Calculations on the (110) surface plane of antifluorite disodium telluride (top layer half a layer of Na$_{2}$Te, then Na$_{2}$Te) with r2SCAN+rVV10 yield an outer atoms move out from slab middle (Te) of -0.03 Å and an outer atoms move out from slab middle (Na) of -0.08 Å.

With HSE06 hybrid DFT, we obtain for the $\mathrm{Sr_{Hf}}$-$\mathrm{H_{i}}$ associate in hafnium dioxide (HfO$_{2}$) (space group Pca2$_{1}$, orthorhombic) a transition level above valence band (-1/-3) of 4.14 eV and a transition level below conduction band (-1/-3) of 1.95 eV.